Simulation summary

At the GGA-PBEsol level, LiCaFeO3 (No. 5) (remark: doubtful: it relaxed to a cell whose proportions differ from the given one's by over 8%) shows an electron effective mass of 4.43 electron masses.